ordered W1.5Mo0.5Co (space group Fmm2, no. 42) by PBEsol+DMFT (remark: doubtful: differences from other cells or methods may come from unequal k-meshes, smearings or other settings) => quasiparticle mass enhancement 1/Z 1.133
TaCoCuAl (space group Pmm2) by PBEsol+DMFT (remark: doubtful: differences from other cells or methods may come from unequal k-meshes, smearings or other settings) => quasiparticle mass enhancement 1/Z 1.253